layered hexagonal phase of ZnO with a cadmium cation fraction of 16.7%, constrained to stay flat, stress-free, one quasi-random Zn40Cd8O48 cell / HSE06 on r2SCAN+rVV10 geometries (remark: not checked against measurements) / ΔE<sub>v</sub> relative to wurtzite (anion alignment) -0.05 eV / lowest unoccupied level relative to that of the wurtzite phase, aligned at the anions 0.03 eV
Sc-substituted GaN in the rocksalt structure (Sc cation-site fraction 66.7%), stress-free, one quasi-random Sc32Ga16N48 cell / HSE06 on r2SCAN+rVV10 geometries (remark: not checked against measurements) / ΔE<sub>v</sub> relative to wurtzite (anion alignment) 0.03 eV / lowest unoccupied level relative to that of the wurtzite phase, aligned at the anions -0.63 eV
boron-doped bulk AlN in the graphite-like hexagonal phase (sheets held planar, 25% doping on a cation basis, dopants filling neighboring sheets one by one), stress-free, Al36B12N48 cell / HSE06 on r2SCAN+rVV10 geometries (remark: not checked against measurements) / ΔE<sub>v</sub> relative to wurtzite (anion alignment) 0.36 eV / lowest unoccupied level relative to that of the wurtzite phase, aligned at the anions -0.13 eV
vacancy-compensated Ti-doped Al<sub>0.67</sub>Sc<sub>0.33</sub>N in the layered hexagonal phase, kept flat, with 12.5% Ti and 4.17% vacancies per cation site, stress-free, one quasi-random Al24Sc16Ti6N48 cell / HSE06 on r2SCAN+rVV10 geometries (remark: not checked against measurements) / ΔE<sub>v</sub> relative to wurtzite (anion alignment) 0.55 eV / lowest unoccupied level relative to that of the wurtzite phase, aligned at the anions -0.46 eV
layered hexagonal AlN (layers constrained to be planar) co-doped with 2.08% Be on the cation sublattice and 2.08% O on the anion sublattice, stress-free, one quasi-random Al47BeN47O cell / HSE06 on r2SCAN+rVV10 geometries (remark: not checked against measurements) / ΔE<sub>v</sub> relative to wurtzite (anion alignment) 1.17 eV / lowest unoccupied level relative to that of the wurtzite phase, aligned at the anions 0.33 eV
Ga-substituted Al<sub>0.67</sub>Sc<sub>0.33</sub>N in the rocksalt structure (Ga cation-site fraction 33.3%), stress-free, one quasi-random Sc16Al16Ga16N48 cell / HSE06 on r2SCAN+rVV10 geometries (remark: not checked against measurements) / ΔE<sub>v</sub> relative to wurtzite (anion alignment) 0.83 eV / lowest unoccupied level relative to that of the wurtzite phase, aligned at the anions -0.69 eV
rock-salt GaN co-doped with 16.7 at.% Mg and 8.33 at.% Nb (cation basis), stress-free, one quasi-random Ga36Mg8Nb4N48 cell / HSE06 on r2SCAN+rVV10 geometries (remark: not checked against measurements) / ΔE<sub>v</sub> relative to wurtzite (anion alignment) -0.03 eV / lowest unoccupied level relative to that of the wurtzite phase, aligned at the anions -0.21 eV
Y-substituted Al<sub>0.75</sub>Sc<sub>0.25</sub>N in the rocksalt structure (Y cation-site fraction 12.5%), stress-free, one quasi-random Al30Sc12Y6N48 cell / HSE06 on r2SCAN+rVV10 geometries (remark: not checked against measurements) / ΔE<sub>v</sub> relative to wurtzite (anion alignment) 1.10 eV / lowest unoccupied level relative to that of the wurtzite phase, aligned at the anions -1.14 eV
zinc blende Al0.67Sc0.33N with P on 8.33% of the anion sites, stress-free, one quasi-random Al32Sc16P4N44 cell / HSE06 on r2SCAN+rVV10 geometries (remark: not checked against measurements) / ΔE<sub>v</sub> relative to wurtzite (anion alignment) 0.18 eV / lowest unoccupied level relative to that of the wurtzite phase, aligned at the anions -0.24 eV
vacancy-compensated Ge-doped Al<sub>0.75</sub>Sc<sub>0.25</sub>N in the layered hexagonal phase, kept flat, with 12.5% Ge and 4.17% vacancies per cation site, stress-free, one quasi-random Al28Sc12Ge6N48 cell / HSE06 on r2SCAN+rVV10 geometries (remark: not checked against measurements) / ΔE<sub>v</sub> relative to wurtzite (anion alignment) 0.39 eV / lowest unoccupied level relative to that of the wurtzite phase, aligned at the anions 0.02 eV
layered hexagonal phase of Ga<sub>0.75</sub>Sc<sub>0.25</sub>N with an aluminum cation fraction of 16.7%, constrained to stay flat, stress-free, one quasi-random Ga28Sc12Al8N48 cell / HSE06 on r2SCAN+rVV10 geometries (remark: not checked against measurements) / ΔE<sub>v</sub> relative to wurtzite (anion alignment) 0.92 eV / lowest unoccupied level relative to that of the wurtzite phase, aligned at the anions -0.03 eV
rock-salt Al<sub>0.67</sub>Sc<sub>0.33</sub>N co-doped with 4.17 at.% Ca and 4.17 at.% Si (cation basis), stress-free, one quasi-random Al28Sc16Si2Ca2N48 cell / HSE06 on r2SCAN+rVV10 geometries (remark: not checked against measurements) / ΔE<sub>v</sub> relative to wurtzite (anion alignment) 1.08 eV / lowest unoccupied level relative to that of the wurtzite phase, aligned at the anions -0.81 eV
In-substituted Ga<sub>0.75</sub>Sc<sub>0.25</sub>N in the rocksalt structure (In cation-site fraction 2.08%), stress-free, one quasi-random Ga35Sc12InN48 cell / HSE06 on r2SCAN+rVV10 geometries (remark: not checked against measurements) / ΔE<sub>v</sub> relative to wurtzite (anion alignment) 0.55 eV / lowest unoccupied level relative to that of the wurtzite phase, aligned at the anions -0.33 eV
Ca-substituted ZnO in the rocksalt structure (Ca cation-site fraction 50%), stress-free, one quasi-random Zn24Ca24O48 cell / HSE06 on r2SCAN+rVV10 geometries (remark: not checked against measurements) / ΔE<sub>v</sub> relative to wurtzite (anion alignment) 0.11 eV / lowest unoccupied level relative to that of the wurtzite phase, aligned at the anions 0.33 eV
B3-type Al<sub>0.67</sub>Sc<sub>0.33</sub>N:Hf with cation-site occupancies of 6.25% Hf and 2.08% compensating vacancies, stress-free, one quasi-random Al28Sc16Hf3N48 cell / HSE06 on r2SCAN+rVV10 geometries (remark: not checked against measurements) / ΔE<sub>v</sub> relative to wurtzite (anion alignment) 0.12 eV / lowest unoccupied level relative to that of the wurtzite phase, aligned at the anions -0.79 eV
Lu-substituted Ga<sub>0.75</sub>Sc<sub>0.25</sub>N in the rocksalt structure (Lu cation-site fraction 2.08%), stress-free, one quasi-random Ga35Sc12LuN48 cell / HSE06 on r2SCAN+rVV10 geometries (remark: not checked against measurements) / ΔE<sub>v</sub> relative to wurtzite (anion alignment) 0.60 eV / lowest unoccupied level relative to that of the wurtzite phase, aligned at the anions -0.40 eV
zincblende AlN containing substitutional Mg (8.33 at.%, cation basis) and O (8.33 at.%, anion basis), stress-free, one quasi-random Al44Mg4N44O4 cell / HSE06 on r2SCAN+rVV10 geometries (remark: not checked against measurements) / ΔE<sub>v</sub> relative to wurtzite (anion alignment) -0.09 eV / lowest unoccupied level relative to that of the wurtzite phase, aligned at the anions -0.84 eV
layered hexagonal (held flat) Al0.67Sc0.33N with La on 2.08% of the cation sites, stress-free, one quasi-random Al31Sc16LaN48 cell / HSE06 on r2SCAN+rVV10 geometries (remark: not checked against measurements) / ΔE<sub>v</sub> relative to wurtzite (anion alignment) 1.25 eV / lowest unoccupied level relative to that of the wurtzite phase, aligned at the anions -0.67 eV
ZB Ga<sub>0.75</sub>Sc<sub>0.25</sub>N containing 25% aluminum (cation basis), stress-free, one quasi-random Ga24Sc12Al12N48 cell / HSE06 on r2SCAN+rVV10 geometries (remark: not checked against measurements) / ΔE<sub>v</sub> relative to wurtzite (anion alignment) -0.11 eV / lowest unoccupied level relative to that of the wurtzite phase, aligned at the anions -0.23 eV
vacancy-compensated Ti-doped ZnO in the layered hexagonal phase, kept flat, with 2.08% Ti and 2.08% vacancies per cation site, stress-free, one quasi-random Zn46TiO48 cell / HSE06 on r2SCAN+rVV10 geometries (remark: not checked against measurements) / ΔE<sub>v</sub> relative to wurtzite (anion alignment) -0.02 eV / lowest unoccupied level relative to that of the wurtzite phase, aligned at the anions 0.04 eV
ZB Ga<sub>0.75</sub>Sc<sub>0.25</sub>N containing 2.08% yttrium (cation basis), stress-free, one quasi-random Ga35Sc12YN48 cell / HSE06 on r2SCAN+rVV10 geometries (remark: not checked against measurements) / ΔE<sub>v</sub> relative to wurtzite (anion alignment) -0.14 eV / lowest unoccupied level relative to that of the wurtzite phase, aligned at the anions -0.21 eV
ZB AlN containing 8.33% yttrium (cation basis), stress-free, one quasi-random Al44Y4N48 cell / HSE06 on r2SCAN+rVV10 geometries (remark: not checked against measurements) / ΔE<sub>v</sub> relative to wurtzite (anion alignment) -0.15 eV / lowest unoccupied level relative to that of the wurtzite phase, aligned at the anions -0.89 eV
rock-salt GaN co-doped with 8.33 at.% Mg and 8.33 at.% Ti (cation basis), stress-free, one quasi-random Ga40Mg4Ti4N48 cell / HSE06 on r2SCAN+rVV10 geometries (remark: not checked against measurements) / ΔE<sub>v</sub> relative to wurtzite (anion alignment) 0.09 eV / lowest unoccupied level relative to that of the wurtzite phase, aligned at the anions -0.28 eV
layered hexagonal (held flat) GaN with Mg on 25% of the cation sites and Ta on 12.5% of the cation sites, stress-free, one quasi-random Ga30Mg12Ta6N48 cell / HSE06 on r2SCAN+rVV10 geometries (remark: not checked against measurements) / ΔE<sub>v</sub> relative to wurtzite (anion alignment) -0.03 eV / lowest unoccupied level relative to that of the wurtzite phase, aligned at the anions -0.49 eV
layered hexagonal (held flat) AlN with Hf on 18.8% of the cation sites and compensating vacancies on 6.25% of the cation sites, stress-free, one quasi-random Al36Hf9N48 cell / HSE06 on r2SCAN+rVV10 geometries (remark: not checked against measurements) / ΔE<sub>v</sub> relative to wurtzite (anion alignment) 0.32 eV / lowest unoccupied level relative to that of the wurtzite phase, aligned at the anions -0.30 eV
rocksalt (RS) AlN supercell with substitutional doping of 2.08 Mg per 100 cations and 2.08 O per 100 anions, stress-free, one quasi-random Al47MgN47O cell / HSE06 on r2SCAN+rVV10 geometries (remark: not checked against measurements) / ΔE<sub>v</sub> relative to wurtzite (anion alignment) 0.82 eV / lowest unoccupied level relative to that of the wurtzite phase, aligned at the anions 1.37 eV
zinc and niobium co-doped GaN, hexagonal BN-like polymorph with planarity enforced, 4.17% and 2.08% of cation sites respectively, stress-free, one quasi-random Ga45Zn2NbN48 cell / HSE06 on r2SCAN+rVV10 geometries (remark: not checked against measurements) / ΔE<sub>v</sub> relative to wurtzite (anion alignment) 0.36 eV / lowest unoccupied level relative to that of the wurtzite phase, aligned at the anions -0.01 eV
ZB AlN containing 37.5% scandium (cation basis), stress-free, one quasi-random Al30Sc18N48 cell / HSE06 on r2SCAN+rVV10 geometries (remark: not checked against measurements) / ΔE<sub>v</sub> relative to wurtzite (anion alignment) -0.18 eV / lowest unoccupied level relative to that of the wurtzite phase, aligned at the anions -0.70 eV
ZB Al<sub>0.75</sub>Sc<sub>0.25</sub>N:Be (Be on 6.25% of cation sites, compensating V_N on 2.08% of N sites), stress-free, one quasi-random Al33Sc12Be3N47 cell / HSE06 on r2SCAN+rVV10 geometries (remark: not checked against measurements) / ΔE<sub>v</sub> relative to wurtzite (anion alignment) 0.00 eV / lowest unoccupied level relative to that of the wurtzite phase, aligned at the anions -0.93 eV
ZB Al<sub>0.75</sub>Sc<sub>0.25</sub>N containing 2.08% indium (cation basis), stress-free, one quasi-random Al35Sc12InN48 cell / HSE06 on r2SCAN+rVV10 geometries (remark: not checked against measurements) / ΔE<sub>v</sub> relative to wurtzite (anion alignment) -0.16 eV / lowest unoccupied level relative to that of the wurtzite phase, aligned at the anions -0.83 eV
layered hexagonal Al<sub>0.67</sub>Sc<sub>0.33</sub>N (layers constrained to be planar) co-doped with 2.08% Ti on the cation sublattice and 2.08% C on the anion sublattice, stress-free, one quasi-random Al31Sc16TiCN47 cell / HSE06 on r2SCAN+rVV10 geometries (remark: not checked against measurements) / ΔE<sub>v</sub> relative to wurtzite (anion alignment) 0.95 eV / lowest unoccupied level relative to that of the wurtzite phase, aligned at the anions -0.62 eV
ZB GaN containing 33.3% ytterbium (cation basis), stress-free, one quasi-random Ga32Yb16N48 cell / HSE06 on r2SCAN+rVV10 geometries (remark: not checked against measurements; 4f levels left out) / ΔE<sub>v</sub> relative to wurtzite (anion alignment) -0.08 eV / lowest unoccupied level relative to that of the wurtzite phase, aligned at the anions -0.11 eV